First-principles data

We ran transition-state theory on optB88-vdW//r2SCAN+rVV10 on the reaction [C4H9N]H* + HfCp(NMe2)3 → [C4H9N]Hf(C5H5)(NMe2)2* + HNMe2 (HfCp(NMe2)3 = (cyclopentadienyl)tris(dimethylamido)hafnium) at a full inhibitor layer of butylamine (bound by BuNH2 → C4H10N* + ½ H2; 2.5 per nm²) on clean ruthenium (0001) surface (1.57 nm² cell, gas at 10 Pa) (remark: not checked against measurements; an unconfirmed saddle; with estimated vibrations) and found that its log10(k/s⁻¹) from the adsorbed state at 250 °C is -3.6. When the Σ21 (4-21)[11-2] symmetric tilt grain boundary in bcc W is calculated with RPBE (remark: the same calculation in r2SCAN missed its lab check), the interfacial energy of the grain boundary is 2.529 J/m². When a Ru atom (in O4Ru; bonded to 4 O) of reacted RuO4 (turned into CH3O4Ru (with CH3 from the slab, on Si)) on trimethylsilylated α-cristobalite SiO$_2$(101) (2.4 OSiMe3/nm², 2.4 OH/nm²) (coverage 0.61 per nm²) is calculated with HSE06 ΔSCF on r2SCAN+rVV10 geometries (remark: its lab check passed, but had no case like this; one of several forms of this termination; its calibration, in a metal, may not carry over; other products may be lower; less sure, as electrons probably drifted into a level that the hole pulls down; functionals disagree widely; less sure for a transition metal in a compound), the Ru 3d5/2 core-level binding energy (CLBE, from the surface's pre-adsorption vacuum level, aligned to one measured peak) is 291.64 eV. When Ti incorporated on the In sublattice in AsIn (charge +1) is calculated with PBEsol (partly with r2SCAN force constants) + T-matrix (remark: not checked against measurements; the defect's scattering is probably a little low; a weak resonance can come from the cell's size; the host's gap nearly or wholly closes in this functional), the resonance frequency for phonon scattering is 2.2 THz.